First-principles data

With B2GP-PLYP-D3(BJ)//ωB97X-D3(BJ), we obtain for Sc–H bond cleavage on electron attachment to gas-phase ScH giving H⁻ and neutral Sc (remark: not checked against measurements; a ground state's spin is unsure) a thermochemical reaction threshold ΔE(0 K) of 1.61 eV.

With PBE0-D3(BJ)//ωB97X-D3(BJ), we obtain for the gas-phase dissociative ionization e⁻ + TaCl3Br → TaCl2Br⁺ + Cl + 2 e⁻ (remark: not checked against measurements) a thermochemical reaction threshold ΔE(0 K) of 11.85 eV.

With B2GP-PLYP-D3(BJ)//ωB97X-D3(BJ), we obtain for the gas-phase ion-pair formation e⁻ + Ph → C6H4⁺ (SMILES c1ccccc#1) + H⁻ + e⁻ (parent molecule: phenyl radical) (remark: not checked against measurements) a thermochemical reaction threshold ΔE(0 K) of 12.49 eV.

Calculations on the gas-phase dissociative ionization e⁻ + Se(NH2)(OiPr) → Se(NH2)⁺ + OiPr + 2 e⁻ with CCSD(T)//ωB97X-D3(BJ) (remark: not checked against measurements) yield a thermochemical reaction threshold ΔE(0 K) of 10.89 eV.

Calculations on the gas-phase ion-pair formation e⁻ + IrClBr → IrBr⁺ + Cl⁻ + e⁻ with PBE0-D3(BJ)//ωB97X-D3(BJ) (remark: not checked against measurements) yield a thermochemical reaction threshold ΔE(0 K) of 9.26 eV.

With ωB97M-V//ωB97X-D3(BJ), we obtain for the dissociative attachment process e + Ni(O)H → O⁻ + NiH in the gas phase (remark: not checked against measurements; a ground state's spin is unsure) a thermochemical reaction threshold ΔE(0 K) of 1.38 eV.

Calculations on the H⁻ + SnO⁺ ion-pair channel of gas-phase Sn(O)H under electron impact with B2GP-PLYP-D3(BJ)//ωB97X-D3(BJ) (remark: not checked against measurements) yield a thermochemical reaction threshold ΔE(0 K) of 9.63 eV.

With r²SCAN-D4//ωB97X-D3(BJ), we obtain for the electron-induced dipolar dissociation of gaseous SnH(NH₂) into SnH⁺ and NH₂⁻ (remark: not checked against measurements) a thermochemical reaction threshold ΔE(0 K) of 10.01 eV.

With PBE0-D3(BJ)//ωB97X-D3(BJ), we obtain for the gas-phase dissociative ionization e⁻ + AlMe2(NMe3) → AlMe2⁺ + NMe3 + 2 e⁻ (remark: not checked against measurements) a thermochemical reaction threshold ΔE(0 K) of 7.19 eV.

With ωB97M-V//ωB97X-D3(BJ), we obtain for the gas-phase ion-pair formation e⁻ + MeNH2 → CH3⁺ + NH2⁻ + e⁻ (parent molecule: methylamine) (remark: not checked against measurements) a thermochemical reaction threshold ΔE(0 K) of 12.65 eV.

Calculations on dissociative electron ionisation of an isolated SiF₃(OH) molecule giving neutral SiF₂(OH), F⁺ and 2 outgoing electrons with ωB97M-V//ωB97X-D3(BJ) (remark: not checked against measurements) yield a thermochemical reaction threshold ΔE(0 K) of 24.47 eV.

Calculations on electron-impact ion-pair formation from gas-phase As(CF₃) giving As⁺ + CF₃⁻ with r²SCAN-D4//ωB97X-D3(BJ) (remark: not checked against measurements; an atom's spin-orbit lowering may be too small) yield a thermochemical reaction threshold ΔE(0 K) of 10.75 eV.

With B2GP-PLYP-D3(BJ)//ωB97X-D3(BJ), we obtain for the gas-phase ion-pair formation e⁻ + Pt(MeCp)Me → Pt(MeCp)⁺ + CH3⁻ + e⁻ (remark: not checked against measurements; a ground state's spin is unsure) a thermochemical reaction threshold ΔE(0 K) of 9.64 eV.

Calculations on the gas-phase dissociative ionization e⁻ + LaCl2(OMe) → LaCl(OMe) + Cl⁺ + 2 e⁻ with r²SCAN-D4//ωB97X-D3(BJ) (remark: not checked against measurements) yield a thermochemical reaction threshold ΔE(0 K) of 18.30 eV.

Calculations on the gas-phase ion-pair formation e⁻ + SnH2(NH3) → SnH(NH3)⁺ + H⁻ + e⁻ with CCSD(T)//ωB97X-D3(BJ) (remark: not checked against measurements) yield a thermochemical reaction threshold ΔE(0 K) of 8.15 eV.

With ωB97M-V//ωB97X-D3(BJ), we obtain for the dissociative attachment process e + TaH₂F → H⁻ + TaHF in the gas phase (remark: not checked against measurements; a ground state's spin is unsure) a thermochemical reaction threshold ΔE(0 K) of 2.59 eV.

Calculations on the dissociative attachment process e + CBr₂I → I⁻ + CBr₂ in the gas phase with PBE0-D3(BJ)//ωB97X-D3(BJ) (remark: not checked against measurements) yield a thermochemical reaction threshold ΔE(0 K) of -1.03 eV.

With PBE0-D3(BJ)//ωB97X-D3(BJ), we obtain for the gas-phase dissociative ionization e⁻ + Ga(PH3) → Ga⁺ + PH3 + 2 e⁻ (remark: not checked against measurements) a thermochemical reaction threshold ΔE(0 K) of 6.37 eV.

Calculations on the gas-phase dissociative electron attachment e⁻ + Zr(CH2Ph)Cl3 → Zr(CH2Ph)Cl2 + Cl⁻ with B2GP-PLYP-D3(BJ)//ωB97X-D3(BJ) (remark: not checked against measurements) yield a thermochemical reaction threshold ΔE(0 K) of 1.33 eV.

With CCSD(T)//ωB97X-D3(BJ), we obtain for e + TeHF → H + TeF+ + 2e (dissociative ionization, gas phase) (remark: not checked against measurements) a thermochemical reaction threshold ΔE(0 K) of 11.75 eV.

Calculations on dissociative electron attachment to gas-phase YOBr yielding YO⁻ + Br with ωB97M-V//ωB97X-D3(BJ) (remark: not checked against measurements) yield a thermochemical reaction threshold ΔE(0 K) of 2.80 eV.

Calculations on the gas-phase dissociative electron attachment e⁻ + InH3(NHMe2) → InH2(NHMe2)⁻ (as loosely held pieces) + H with CCSD(T)//ωB97X-D3(BJ) (remark: not checked against measurements) yield a thermochemical reaction threshold ΔE(0 K) of 2.24 eV.

Calculations on the reaction P(SiH₃)₂(g) + e⁻ → P(SiH₃)(g) + SiH₃⁺(g) + 2e⁻ with r²SCAN-D4//ωB97X-D3(BJ) (remark: not checked against measurements) yield a thermochemical reaction threshold ΔE(0 K) of 11.16 eV.

Calculations on the gas-phase dissociative ionization e⁻ + ZnH(OSiMe3) → Zn(OSiMe3)⁺ (rearranged) + H + 2 e⁻ with PBE0-D3(BJ)//ωB97X-D3(BJ) (remark: not checked against measurements) yield a thermochemical reaction threshold ΔE(0 K) of 9.45 eV.